formula, space group, case, method, E(ε) − E(0) [meV atom⁻¹], avg. in-plane stress (+ = tension) [GPa]
Zr3Ag, Pm-3m, "-1.5% (001) biaxial strain, out-of-plane dimension fixed", MACE-MPA-0 (machine-learned potential), 6.542, -3.416
NiAg11Sn3Sb, Pm, under biaxial strain of -3% in the (100) plane, MACE-MPA-0 (machine-learned potential), 7.954, -2.308